gas-phase reaction PBr2 → PBr + Br; PBE0-D3(BJ); P-Br distance to the leaving ligand in the reactant 2.199 Å; total Wiberg-Mayer bond order to the leaving ligand 1.10; relaxed force constant of the bond that breaks 222 N/m; Bader charge on the leaving ligand in the reactant -0.36 e; electronic dissociation energy to unrelaxed fragments 284 kJ/mol
gas-phase reaction PH2Br → PH2 + Br; PBE0-D3(BJ); P-Br distance to the leaving ligand in the reactant 2.231 Å; total Wiberg-Mayer bond order to the leaving ligand 0.97; relaxed force constant of the bond that breaks 220 N/m; Bader charge on the leaving ligand in the reactant -0.40 e; electronic dissociation energy to unrelaxed fragments 291 kJ/mol